NbReSi (P-62m) was studied in anisotropic Eliashberg theory in PBEsol, where its superconducting temperature by anisotropic Eliashberg theory equals 7.9 K. As measured, NbReSi (FeTiSi type (oI36), Ima2) has a superconducting temperature of 5.1 K. Li2IrSn (F-43m) was studied in anisotropic Eliashberg theory in PBEsol, where its superconducting temperature by anisotropic Eliashberg theory equals 0.0 K. Within anisotropic Eliashberg theory in PBEsol, tungsten monohydride (P63/mmc) is found to have a superconducting temperature by anisotropic Eliashberg theory of 0.6 K. Within anisotropic Eliashberg theory in PBEsol, NbBeZn (Imma) is found to have a superconducting temperature by anisotropic Eliashberg theory of 0.0 K. Within anisotropic Eliashberg theory in PBEsol, LiTi2Mo (Fm-3m) is found to have a superconducting temperature by anisotropic Eliashberg theory of 0.5 K. Within anisotropic Eliashberg theory in PBEsol, Ba2CdZn (Fm-3m) is found to have a superconducting temperature by anisotropic Eliashberg theory of 0.6 K. Hf2BBi (P63/mmc) was studied in anisotropic Eliashberg theory in PBEsol, where its superconducting temperature by anisotropic Eliashberg theory equals 0.4 K. Within anisotropic Eliashberg theory in PBEsol, antiperovskite Sc3InN (Pm-3m) is found to have a superconducting temperature by anisotropic Eliashberg theory of 0.0 K. Within anisotropic Eliashberg theory in PBEsol, β1-NiZn (P4/mmm) is found to have a superconducting temperature by anisotropic Eliashberg theory of 0.0 K. Within anisotropic Eliashberg theory in PBEsol, Th2ZnSi3 (P-6m2) is found to have a superconducting temperature by anisotropic Eliashberg theory of 0.2 K. BaPdSi3 (I4mm) was studied in anisotropic Eliashberg theory in PBEsol, where its superconducting temperature by anisotropic Eliashberg theory equals 1.3 K. Within anisotropic Eliashberg theory in PBEsol, LaPtSi (P-6m2) is found to have a superconducting temperature by anisotropic Eliashberg theory of 9.5 K. When LaPtSi (tI12, I41md) is measured, the superconducting temperature is 3.48 K.